Calculated properties

rhombohedral Li8PbO6 [No. 148], native lead interstitial, in the growth regime where the defect forms most readily; r2SCAN with HSE06 band edges; defect formation energy at the valence band maximum (q = +4): -4.47 eV; defect formation energy at the valence band maximum (q = +3): -2.73 eV; defect formation energy at the valence band maximum (q = +2): -1.00 eV; defect formation energy at the valence band maximum (q = 0): 5.21 eV
V2WO8 [Cm], Nb on W's site, in the growth that favours it most; r2SCAN with HSE06 band edges; defect formation energy at the valence band maximum (q = -1): 2.74 eV
SrSnV2O8 [C2/c], Si on V's site, in the growth that favours it most; r2SCAN with HSE06 band edges; defect formation energy at the valence band maximum (q = 0): 2.37 eV; defect formation energy at the valence band maximum (q = -1): 4.03 eV
AgCd2GaS4 [Pmn21], Mn on Ga's site, in the growth that favours it most; r2SCAN with HSE06 band edges; defect formation energy at the valence band maximum (q = +2): 0.11 eV; defect formation energy at the valence band maximum (q = +1): 0.13 eV; defect formation energy at the valence band maximum (q = 0): 0.62 eV
tetragonal Zr3TiO8 [No. 121], titanium-on-zirconium antisite, Wyckoff position 4d (0, 0.5, 0.25), growth conditions most favorable for the defect; r2SCAN with HSE06 band edges (remark: further charges may be stable); defect formation energy at the valence band maximum (q = 0): 0.17 eV
Ba4Ta2O9 [P63/m], W on Ta's site, in the growth that favours it most; r2SCAN with HSE06 band edges (remark: further charges may be stable); defect formation energy at the valence band maximum (q = +1): -3.22 eV; defect formation energy at the valence band maximum (q = 0): 0.97 eV; defect formation energy at the valence band maximum (q = -1): 5.61 eV
BaMo3O10 [P21/c], La on Ba's site, in the growth that favours it most; r2SCAN with HSE06 band edges (remark: further charges may be stable); defect formation energy at the valence band maximum (q = +1): -2.13 eV; defect formation energy at the valence band maximum (q = 0): 1.08 eV
Ba4TiSb4 [P42/nmc], Te on Sb's site, in the growth that favours it most; r2SCAN+rVV10 with HSE06 band edges (remark: further charges may be stable); defect formation energy at the valence band maximum (q = -1): 1.98 eV
hexagonal BaGa(BO3)F2 [No. 176], oxygen-on-fluorine antisite, in the growth regime where the defect forms most readily; r2SCAN with HSE06 band edges; defect formation energy at the valence band maximum (q = +2): -0.44 eV
monoclinic TaOI2 [No. 12], fluorine-for-oxygen substitution, chemical potentials set by the host's decomposition products; r2SCAN+rVV10 with HSE06 band edges (remark: further charges may be stable); defect formation energy at the valence band maximum (q = 0): 0.63 eV
cubic MgCd3Se4 [No. 215], native cadmium interstitial, in the growth regime where the defect forms most readily; r2SCAN+rVV10 with HSE06 band edges (remark: further charges may be stable); defect formation energy at the valence band maximum (q = +2): -1.60 eV; defect formation energy at the valence band maximum (q = +1): 0.34 eV; defect formation energy at the valence band maximum (q = 0): 2.35 eV
triclinic Sr2BiV3O11 [No. 2], lead-for-bismuth substitution, in the growth regime where the defect forms most readily; r2SCAN with HSE06 band edges; defect formation energy at the valence band maximum (q = +1): -0.53 eV
monoclinic Na5Hf2F13 [No. 12], scandium-for-hafnium substitution, in the growth regime where the defect forms most readily; r2SCAN with HSE06 band edges (remark: further charges may be stable); defect formation energy at the valence band maximum (q = +1): 1.01 eV; defect formation energy at the valence band maximum (q = 0): 0.05 eV; defect formation energy at the valence band maximum (q = -1): 3.53 eV
Aurivillius-phase CaBi2Ta2O9 [No. 36], manganese-for-tantalum substitution, in the growth regime where the defect forms most readily; r2SCAN with HSE06 band edges (remark: further charges may be stable); defect formation energy at the valence band maximum (q = +1): 0.98 eV
orthorhombic MgSn2O3 [No. 62], antimony-for-tin substitution, 4c position, (x, y, z) = (0.36, 0.25, 0.83), growth chemical potentials minimizing the defect's E_form; r2SCAN with HSE06 band edges; defect formation energy at the valence band maximum (q = +1): 0.24 eV
orthorhombic MgTa2O6 [No. 60], tungsten-for-tantalum substitution, in the growth regime where the defect forms most readily; r2SCAN with HSE06 band edges; defect formation energy at the valence band maximum (q = +1): -3.39 eV; defect formation energy at the valence band maximum (q = 0): 0.64 eV; defect formation energy at the valence band maximum (q = -1): 5.67 eV; defect formation energy at the valence band maximum (q = -2): 10.91 eV; defect formation energy at the valence band maximum (q = -3): 16.30 eV
tetragonal Ba2HfTiO6 [No. 99], aluminum-for-hafnium substitution, in the growth regime where the defect forms most readily; r2SCAN with HSE06 band edges; defect formation energy at the valence band maximum (q = 0): 1.75 eV; defect formation energy at the valence band maximum (q = -1): 2.49 eV
triclinic Sc11Nb3O24 [No. 1], chlorine-for-oxygen substitution, Wyckoff 1a (0.47, 0.15, 0.01), at the chemical potential limit that most favors the defect; r2SCAN with HSE06 band edges (remark: further charges may be stable); defect formation energy at the valence band maximum (q = +1): -1.80 eV
orthorhombic InGaS3 [No. 36], sulfur-on-indium antisite, in the growth regime where the defect forms most readily; r2SCAN+rVV10 with HSE06 band edges; defect formation energy at the valence band maximum (q = +1): 0.80 eV
orthorhombic Ba3Sr4O7 [No. 71], native strontium interstitial, in the growth regime where the defect forms most readily; r2SCAN with HSE06 band edges (remark: further charges may be stable); defect formation energy at the valence band maximum (q = +2): -2.03 eV; defect formation energy at the valence band maximum (q = +1): 1.81 eV
tetragonal AgCu2PS4 [No. 121], native sulfur interstitial, in the growth regime where the defect forms most readily; r2SCAN with HSE06 band edges; defect formation energy at the valence band maximum (q = -1): 4.24 eV
lambda-PrBO3, germanium-for-boron substitution, in the growth regime where the defect forms most readily; r2SCAN with HSE06 band edges (remark: further charges may be stable); defect formation energy at the valence band maximum (q = +1): -0.70 eV
Wadsley–Roth Nb9O21(PO4) [No. 82], chlorine-for-oxygen substitution, 8g (0.18, 0.78, 0.02), in the defect's most favourable growth limit; r2SCAN with HSE06 band edges (remark: further charges may be stable; By its imaginary polar vibration the perfect crystal would distort at 0 K, and these numbers are for the undistorted form); defect formation energy at the valence band maximum (q = +1): -2.26 eV
monoclinic BaBi2B4O10 [No. 14], bismuth-on-barium antisite, in the growth regime where the defect forms most readily; r2SCAN with HSE06 band edges (remark: further charges may be stable); defect formation energy at the valence band maximum (q = +1): -1.61 eV; defect formation energy at the valence band maximum (q = 0): 1.18 eV
monoclinic SrAlF5 [No. 14], silicon-for-aluminum substitution, 4e site at (0.3, 0.21, 0.66), most favorable growth conditions for the defect; r2SCAN with HSE06 band edges; defect formation energy at the valence band maximum (q = +1): -5.52 eV; defect formation energy at the valence band maximum (q = 0): 3.27 eV; defect formation energy at the valence band maximum (q = -1): 10.06 eV
InGa3N4 [P-43m], interstitial N, in equilibrium with the phases into which the crystal would decompose; r2SCAN with HSE06 band edges (remark: further charges may be stable); defect formation energy at the valence band maximum (q = +3): 1.77 eV
monoclinic C6H6AgNO3S [No. 14], fluorine-for-oxygen substitution, defect on 4e at 0.11, 0.5, 0.76, at the chemical potentials of the phases the host would decompose to; r2SCAN+rVV10 with HSE06 band edges; defect formation energy at the valence band maximum (q = +1): 0.41 eV
triclinic BaV8O21 [No. 2], silicon-for-vanadium substitution, Wyckoff position 2i (0.46, 0.18, 0.08), at the chemical potential limit that most favours the defect; r2SCAN with HSE06 band edges (remark: further charges may be stable); defect formation energy at the valence band maximum (q = +2): -0.17 eV; defect formation energy at the valence band maximum (q = 0): 2.61 eV; defect formation energy at the valence band maximum (q = -1): 4.16 eV
tetragonal KIO4 [No. 88], native potassium interstitial, chemical potentials set by the host's decomposition products; r2SCAN with HSE06 band edges (remark: further charges may be stable); defect formation energy at the valence band maximum (q = +1): -1.40 eV; defect formation energy at the valence band maximum (q = -1): 6.79 eV
Sr3Ga3SbSi2O14 [P321], Ge on Sb's site, in the growth that favours it most; r2SCAN with HSE06 band edges (remark: further charges may be stable); defect formation energy at the valence band maximum (q = 0): 0.93 eV
Bi3(TeO6)(BO3) [P63], Sn on Bi's site, in the growth that favours it most; r2SCAN with HSE06 band edges; defect formation energy at the valence band maximum (q = +1): -0.61 eV
orthorhombic LaMg2NbN4 [No. 31], titanium-for-niobium substitution, in the growth regime where the defect forms most readily; r2SCAN with HSE06 band edges; defect formation energy at the valence band maximum (q = 0): 1.83 eV; defect formation energy at the valence band maximum (q = -1): 2.70 eV